Calculated properties

crystal; symmetry; theory; result
LaBiZnFeO6; Pc; r2SCAN+U; "field gradient Vzz (La) -11.2 ×10²¹ V/m²; field gradient's asymmetry (La) 0.69; quadrupole coupling size (La) 55.7 MHz; highest NQR line (La) 11.3 MHz; field gradient Vzz (Bi) 13.3 ×10²¹ V/m²; field gradient's asymmetry (Bi) 0.99"
Ca4Ag2AuIn; R-3m; DFT (r2SCAN); "elastic constant (C11) 75.1 GPa; elastic constant (C12) 31.9 GPa; elastic constant (C13) 24.8 GPa; elastic constant (C33) 86.9 GPa; elastic constant (C44) 20.2 GPa; elastic constant (C14) -3.9 GPa"